Computed values

At the MACE-MPA-0 (machine-learned potential) level, ordered ZnSe0.2Te0.8 (I-4m2) shows an incompressibility of 47 GPa.
At the DFT-PBEsol level, PdTe (Fm-3m) (+1.5% biaxial strain in the (001) plane) (remark: without LO-TO splitting) shows a highest optical phonon frequency at Γ of 155 1/cm.
According to DFT-PBEsol, F3Lu (P63/m) has a mean NN distance of 2.236 Å, an a-axis length of 5.768 Å, a length of lattice vector c of 3.482 Å and an average distance from the Lu site to its 9 nearest neighbors of 2.268 Å.
According to rVV10, Kr (Fm-3m) has an incompressibility of 5 GPa. In the lab, Kr (fcc, Fm-3m) shows a bulk modulus of 3.5 GPa (low temperature).
At the DFT-r2SCAN level, W5Si3 (I4/mcm) (at 12 GPa) shows a volume change of -3.784 %.
At the DFT-PBEsol level, B6Ta2W (R-3m) shows a theoretical bandgap energy of 0.00 eV.
At the TM level, Ba5C6Y (C2/m) (at 3 GPa) shows a N(E) within ~0.4 eV of E_F of 1.113 states/eV per atom.
According to DFT (LDA), ordered Zn0.8Cd0.2S0.8Te0.2 (I4/m) (remark: doubtful: it includes the strain energy of another functional's geometry) has a heat of formation of -0.45 eV/atom.
At the DFT-r2SCAN level, Al5CoIr4 (P4/mmm) (+2.4% biaxial strain in the (001) plane, other dimensions held) shows a total magnetic moment per atom of 0.06 μ_B/atom.
According to PET-OMat-S (machine-learned potential), MgPb5Se2Te4 (P3m1) has a V/N of 39.8 Å^3/atom.
According to vdW-DF, ordered Mg0.25Hg0.75Te (Amm2) has a V/N of 38.7 Å^3/atom.
According to MGGAC, Cl4MgMn (P2/m) has a total magnetic moment per atom of 0.83 μ_B/atom.
At the DFT-PBEsol level, MnGe (P213) (-1% biaxial strain in the (111) plane) shows a V/N of 12.7 Å^3/atom.
According to DFT-r2SCAN, IrCo5Al2 (Amm2) has an a-axis length of 4.215 Å, a b lattice parameter of 4.993 Å, a length of lattice vector c of 9.070 Å, a density of 9.411 g/cm³ and a mean NN distance of 2.457 Å.
At the DFT-HSE06 level, wurtzite MgTe (P63mc) (-1.5% uniaxial strain along [11-20]) shows a theoretical min. direct gap of 3.266 eV, a hole effective mass (harmonic mean over directions) of 0.575 m_e, an energy relative to the unstrained structure of 0.896 meV/atom and a σ (uniaxial, tension positive) of -0.570 GPa. Experiment gives unstrained MgTe (β, wurtzite, P63mc) a band gap of 3.49 eV (direct).
According to PET-OMat-S+D3(BJ) (machine-learned potential), ordered Ga0.625Al0.375Se0.625S0.375 (P3m1) (at 6 GPa) has a V/N of 20.6 Å^3/atom.
According to DFT-r2SCAN, NbMoCo (Cm) (Cm order) has a theoretical bandgap energy of 0.00 eV.
According to DFT-r2SCAN, IrMn7 (Fm-3m) (+1% uniaxial strain along [001], other dimensions held) (remark: doubtful) has an energy relative to the unstrained structure of 0.191 meV/atom and a σ (uniaxial, tension positive) of 0.904 GPa.
According to DFT-r2SCAN, AuCd5Ga4 (R-3m) (on the lattice of AuZn5Ga4) has a N(E) within ~0.2 eV of E_F of 0.285 states/eV per atom.
At the DFT-r2SCAN level, In2B3As3Sb2 (Imm2) shows a N(E) within ~0.2 eV of E_F of 0.406 states/eV per atom.
According to rev-vdW-DF2, 4Hb-Se2Ta (P63/mmc) (-2.4% biaxial strain in the (10-10) plane) has a N(E) within ~0.4 eV of E_F of 0.543 states/eV per atom, an energy relative to the unstrained structure of 8.762 meV/atom and an avg. in-plane stress (+ = tension) of -2.846 GPa.
At the DFT-PBEsol level, Ca3Ga3O14Sn2V (P321) (on the lattice of Ca3Al3Sn2VO14) (remark: doubtful) shows an optical constant k at λ = 589 nm of 0.222.
At the PBEsol+DMFT level, CrFe2S4 (Cm) shows a maximum dynamically screened moment of a d shell in the paramagnetic state of 2.959 Bohr magnetons and an instantaneous d-shell moment (maximum over sites) of 3.232 Bohr magnetons.
According to PET-OMAD-S (machine-learned potential), C3Cd2Ta5 (R-3m) (remark: without LO-TO splitting) has a highest optical phonon frequency at Γ of 723 1/cm.